According to PBE, SrZrO3 (Amm2) has a formation energy of -3.26 eV/atom. As measured, SrZrO3 (Pnma) has a formation enthalpy of -3.6634 eV/atom (298 K).

At the PBEsol level, rhombohedral MnCo3PbGa3 (R3) shows a formation energy of 0.00 eV/atom.

At the PBE level, hexagonal Sc2Co3Pd3 (P63/mmc) shows a formation energy of -0.37 eV/atom.

According to PBE, tetragonal KScHf2O6 (P4/mmm) has a formation energy of -2.98 eV/atom.

According to PBE, hexagonal InBC (P-6m2) has a formation energy of 0.42 eV/atom.

According to PBE, rhombohedral Li2SbNbS6 (R3) has a formation energy of -0.64 eV/atom.

According to PBE, tetragonal rutile tin(IV) oxide has a formation energy of -1.50 eV/atom. Measurements on it find a formation enthalpy of -580.7 kJ/mol (tetragonal, 298 K).

According to PET-OMat-S (machine-learned potential), tetragonal NaAgCl2 (P4/mmm) has a formation energy of -1.27 eV/atom.